Ba₃AlO₄F in I4/mcm was studied in DFT (r2SCAN), where its lowest zone-center optical phonon frequency (negative if imaginary) equals 35.60 1/cm, its mean clamped-ion dielectric constant equals 3.499, its mean long-wavelength refractive index equals 1.871 and its birefringence Δn (n_e − n_o) equals -0.013.